otherwise hydrogen-terminated Si(110) surface, band of the Si-Cl stretch of Cl bonded to Si (one mode per cell) at the reacting site before the step SiH2Cl* → SiH* + HCl(g) (at two bonded surface atoms (Ge-SiH2Cl and Ge-H)), 1.3 nm² per periodic cell by rev-vdW-DF2 => harmonic wavenumber 506 cm-1